Calculated properties

Compound, Functional, Reactant Fe-H distance to the leaving group [angstrom], Summed Wiberg-Mayer bond order to the departing ligand, Relaxed force constant of the breaking bond [N/m], QTAIM charge of the leaving ligand in the reactant [e], "Bond snapping energy (electronic, unrelaxed fragments) [kJ mol⁻¹]"
gas-phase reaction FeCpH(CO)2 → FeCp(CO)2 + H, PBE0-D3(BJ), 1.479, 0.63, 242, -0.15, 268